First-principles data

crystal  symmetry  system  method  result
Mg3AuAl3Si2  P-62m  -  DFT-r2SCAN  electric field gradient Vzz at Si -0.73 ×10²¹ V/m²
V2Ni4Pt3  P-1  -  r2SCAN + SOC  MCA constant 0.88 MJ/m³; magnetocrystalline anisotropy energy 0.31 meV per magnetic atom
Ba2AlSbSe5  Cmc2_1  -  r2SCAN+rVV10  Ba root mean square displacement (1D RMSD) at 0 K 0.041 Å; Al root mean square displacement (1D RMSD) at 0 K 0.053 Å; Sb root mean square displacement (1D RMSD) at 0 K 0.044 Å; Se root mean square displacement (1D RMSD) at 0 K 0.046 Å
MnNiRhGe  I-4m2  -  DFT-r2SCAN  A^U 2.5
Hf3PtAl3Si2  P-62m  -  DFT-r2SCAN  electric field gradient Vzz at Pt -4.36 ×10²¹ V/m²; platinum electric field gradient (EFG) asymmetry parameter 0.00
TiMnCo2Pt2Al2  P-4m2  -  r2SCAN + SOC  m_orb(Co) for M ∥ a 0.028 μB; m_orb(Pt) for M ∥ a 0.025 μB
FeCo3Al2  P4/mmm  -  r2SCAN + SOC  MCA constant -0.13 MJ/m³; magnetocrystalline anisotropy energy -0.019 meV per magnetic atom
MnFe  P4/nmm  -  r2SCAN + SOC  MCA constant -3.58 MJ/m³; magnetocrystalline anisotropy energy -0.29 meV per magnetic atom
V2MoTe6  C2/m  -  r2SCAN + SOC  MCA constant 0.73 MJ/m³; magnetocrystalline anisotropy energy 0.53 meV per magnetic atom
CeAlH6  R-3  -  DFT-r2SCAN  distance between the nearest aluminum and hydrogen atoms 1.72 Å; distance between the nearest cerium and hydrogen atoms 2.40 Å
PdS2O7  P2_1/c  at 300 K  DFT-r2SCAN  upper cut-off frequency enclosing 50% of the integrated spectral thermal conductivity κ(ω) for 100 nm grains 49 cm^-1
Sc2CoCuSn2  P3m1  -  r2SCAN + SOC  orbital contribution to the Co magnetic moment with spins oriented along [−0.37 −0.73 1] 0.086 μB
foordite SnNb2O6(11-1) covered by tetragonal Bi2O2Se(103)  -  -  r2SCAN+rVV10 with HSE06 band edges  barrier height for electrons going from SnNb2O6 to Bi2O2Se -1.88 eV
vertical Bi2Te3/ZrS2 heterostructure of monolayers  -  -  HSE06 with a spin-orbit shift  calculated Eg(ZrS2) 1.981 eV; calculated Eg(Bi2Te3) 0.439 eV
Mg2Ir6B  Fm-3m  -  DFT-r2SCAN  electric field gradient Vzz at Ir -18.6 ×10²¹ V/m²; iridium electric field gradient (EFG) asymmetry parameter 0.00; Ir quadrupolar coupling magnitude 366 MHz; frequency of the uppermost Ir NQR line 183 MHz
La2ScPt2  P4/mbm  -  DFT-r2SCAN  electric field gradient Vzz at Pt 16.2 ×10²¹ V/m²; platinum electric field gradient (EFG) asymmetry parameter 0.93